Formula  Symmetry  System  Functional  Result
tantalum disilicide  P3₁12  Rh_Si, 1 in every 18 substituted  r²SCAN  unit-cell parameter a 4.780 Å; length of lattice vector c 6.609 Å; mean distance between the dopant and its 14 nearest neighbours 2.835 Å; atomic volume change ΔΩ/Ω_0 0.934 %
Sc4GeC2Bi  P-6m2  -  r²SCAN  unit-cell parameter a 3.399 Å; length of lattice vector c 14.24 Å
alpha-PbO2-type tin dioxide  Pbcn  Na_Sn, 1 in every 8 substituted  r²SCAN  unit-cell parameter a 4.703 Å; b-axis lattice constant 5.917 Å; length of lattice vector c 5.299 Å; mean distance between the dopant and its 6 nearest neighbours 2.246 Å; atomic volume change ΔΩ/Ω_0 3.578 %
ordered PbS₀.₅Se₀.₅  P4mm  -  rVV10  unit-cell parameter a 4.343 Å; length of lattice vector c 6.140 Å